DFT results

We ran DFT-PBEsol on Pd9PtAl4 (space group P1) (far pair) (remark: doubtful: the reference from which the result counts may be unsound) and found that its interaction energy of the pair (negative for attraction) is 0.149 eV.
We ran DFT-HSE06 on trigonal Al2AsSb(11-20) (space group P3m1) (6.3 Å film) and found that its surface energy is 0.62 J/m².
When tetragonal VW4Si3(101) (space group I4/mcm) (10.7 Å film) is calculated with rev-vdW-DF2, the theoretical band gap is 0.00 eV.
We ran DFT-PBEsol on a bromine-on-oxygen substitution (site 3 of 4) in orthorhombic NbVO5 (space group Pnma) (1 in 20) and found that its substitution energy is 2.60 eV.